HSE run on Co8FeRu5Ni2 in I-42m finished: density of electronic states g(E) within roughly 0.4 eV on either side of the Fermi level = 0.436 states/eV per atom, spin polarisation in the vicinity of the Fermi level = -29.25 %, largest local magnetic moment (spin contribution) = 3.299 μ_B
r²SCAN run on WAu5ZnPd in Fmm2 finished: density of electronic states g(E) within roughly 0.4 eV on either side of the Fermi level = 0.557 states/eV per atom
HSE run on Al3Ta4 in P6/mmm, hafnium substitutional on tantalum (Hf_Ta) (8-fold site), 1 out of 16 finished: density of electronic states g(E) within roughly 0.4 eV on either side of the Fermi level = 0.556 states/eV per atom
DFT-LDA run on MnCo2Ge in Fm-3m, As substituting for Mn, 1 in 8 finished: density of electronic states g(E) within roughly 0.4 eV on either side of the Fermi level = 0.561 states/eV per atom, spin polarisation in the vicinity of the Fermi level = 8.29 %, total spin magnetic moment of the cell = 37.96 μ_B, largest local magnetic moment (spin contribution) = 2.968 μ_B
GGA-PBEsol run on ZrTiN2 in P4mm, S substituting for N (site 3 of 6), 1 in 24 finished: density of electronic states g(E) within roughly 0.4 eV on either side of the Fermi level = 0.412 states/eV per atom
HSE run on C11b AlCr2 in I4/mmm, beryllium substitutional on aluminum (Be_Al), 20% Be doping finished: density of electronic states g(E) within roughly 0.4 eV on either side of the Fermi level = 0.482 states/eV per atom
r²SCAN run on La6RhSn2 in P31m, neutral La vacancy (12-fold site), 27-atom cell finished: density of electronic states g(E) within roughly 0.4 eV on either side of the Fermi level = 1.001 states/eV per atom
DFT-LDA run on Ga2Ni5Mn in Fmmm finished: density of electronic states g(E) within roughly 0.4 eV on either side of the Fermi level = 0.806 states/eV per atom, spin polarisation in the vicinity of the Fermi level = 12.42 %, largest local magnetic moment (spin contribution) = 3.221 μ_B
GGA-PBEsol run on Al5Ti2 in I4/mmm, neutral aluminum self-interstitial (Al_i), 35-site supercell finished: density of electronic states g(E) within roughly 0.4 eV on either side of the Fermi level = 0.641 states/eV per atom
HISS run on ZnAgPd2 in Fm-3m, neutral antisite silver on the palladium sublattice (Ag_Pd), 32-site supercell finished: density of electronic states g(E) within roughly 0.4 eV on either side of the Fermi level = 0.196 states/eV per atom
rMS-RPBEl run on SnGe5Si2 in P3m1, As substituting for Si (site 3 of 4), 25% As finished: density of electronic states g(E) within roughly 0.4 eV on either side of the Fermi level = 0.176 states/eV per atom
HSE run on Fe2Al3Si in Fd-3m, Co substituting for Si, 1 in 4 finished: density of electronic states g(E) within roughly 0.4 eV on either side of the Fermi level = 0.270 states/eV per atom, spin polarisation in the vicinity of the Fermi level = 6.20 %, total spin magnetic moment of the cell = 16.65 μ_B, largest local magnetic moment (spin contribution) = 2.354 μ_B